Simulation summary

BaSr3Sb2O(100) surface in I4mm, 7.4 Å thick film | SevenNet-l3i5 (machine-learned potential) | surface energy σ 0.51 J/m^2
K4W2OCl10 in I4/mmm, neutral Cl vacancy (3-fold site), 34-atom cell, from the pure elements | PBEsol | formation energy E_f 2.83 eV
NaLi2Sb(110) surface in Fm-3m, 7.2 Å thick film | PBEsol | surface energy σ 0.59 J/m^2
Pb2Cd6Se5Te3 in P1, neutral Te vacancy (site 3 of 3), relative to the pure elements, supercell of 32 atoms | PBEsol | formation energy E_f 1.95 eV
LaAu10Ag2 in P-1 | WC | near-Fermi-level density of states (DOS, window half-width ≈ 0.4 eV) 0.297 states/eV per atom
gamma′-Pt3Al, Ga incorporated on the Al sublattice, substitution level 1/8 | HSE06 | substitution energy E_sub 0.99 eV
LuPo in Fm-3m | OFR2 (remark: doubtful: it includes the strain energy of another functional's geometry) | heat of formation -0.75 eV per atom
Cs2TiF6(110) surface in Fm-3m, 12.7 Å thick film | r2SCAN+D3(BJ)-ATM+SOC | surface energy σ 0.21 J/m^2
In2SeS in Pmn2_1, 2D form, 2-layer | HISS | E_vac − E_VBM 6.66 eV
Ti2CoIn in P-1 | HSE06 | calculated band gap 0.00 eV
TaSn2S4Se2 in C2/m, neutral Ta-on-Sn antisite defect, relative to the pure elements, supercell of 27 atoms | HSE06+D3(BJ) (remark: doubtful: it includes the strain energy of another functional's geometry) | formation energy E_f -1.22 eV
Sr2ZnO2I2 in I4/mmm, 2D form, 2-layer | r2SCAN+D4 | E_vac − E_VBM 5.45 eV
RbK4F5(110) surface in C2/m, 10.8 Å thick film | LDA | E_vac − E_VBM 5.56 eV
Ag2CdSiSSe3 in Cm | r²SCAN | V/N 24.8 A^3/atom
PrRu2Ge2 in I4/mmm, neutral Ru vacancy, 25-atom cell, from the pure elements | MACE-MPA-0 (machine-learned potential) | formation energy E_f 1.32 eV
As2SSe2 in C2/m | r2SCAN+D3(BJ) | photon energy at which the absorption coefficient reaches 10 μm⁻¹ 1.198 eV | reflectance at 589 nm 56.88 % | real part of the complex refractive index at 589 nm 5.393 | extinction coefficient k at 589 nm 3.026 | real part of the complex refractive index at 193 nm 0.617 | extinction coefficient k at 193 nm 1.532 [experiment: As2SSe2 (amorphous): refractive index = 2.7 (at 1550 nm)]